First-principles data

Sb2AsSe [Cm, No. 8], (100) face, Sb termination above As | r2SCAN+rVV10 | vacuum work function 4.02 eV
BaY2S3 [P-3m1, No. 164], (10-12) face, S termination above Y | r²SCAN | vacuum work function 1.91 eV
Mn5SiB2 [I4/mcm, No. 140], (001) face, Si termination above 2 Mn | r²SCAN | vacuum work function 4.63 eV
Fe6Ge2B [P-62m, No. 189], (11-20) face, Fe termination above 2 Fe and Ge2B | r²SCAN | vacuum work function 4.44 eV
ZnGeAsP [R3m], (10-11) surface, ending in half a plane of Zn over P | r²SCAN | vacuum work function 5.00 eV
Mg2B25 [P-4n2, No. 118], (001) face, 2 B termination above 10 B | r²SCAN | vacuum work function 5.00 eV
La5Sb3Br [P63/mcm], (0001) surface, ending in La3Sb3 over La2Br | r2SCAN+rVV10 | vacuum work function 3.02 eV
MnRh5Al4 [P4/mmm], (100) surface, ending in MnAl4 over 5 Rh | r²SCAN | vacuum work function 3.52 eV
Ca5Ga2N4 [Cmce, No. 64], (010) face, a half-occupied layer of N termination above a half-occupied layer of Ca, a half-occupied layer of Ca, a half-occupied layer of N and Ca | r²SCAN | vacuum work function 2.76 eV
Ti3Ni4Zn [R-3m], (01-12) surface, ending in Ni over TiZn | r²SCAN | vacuum work function 3.66 eV
YSc6Zr [P-6m2, No. 187], (10-11) face, 2 Sc termination above 2 Sc and YSc | r²SCAN | vacuum work function 3.21 eV
antiperovskite Fe3SnC, (111) face, Fe3Sn termination above C | r²SCAN | vacuum work function 4.42 eV
Mg4InSn5 [P4/mmm, No. 123], (100) face, 5 Sn termination above Mg4In | r²SCAN | vacuum work function 4.22 eV
delta-Ti3Hg, (110) face, TiHg termination above 2 Ti | r²SCAN | vacuum work function 3.85 eV
HfZr5N3 [Cmmm], (110) surface, ending in Zr over Zr, N, Zr and Zr | r²SCAN | vacuum work function 3.75 eV
PrCuIn [P-62m], (11-21) surface, ending in CuIn over Pr | r²SCAN | vacuum work function 3.85 eV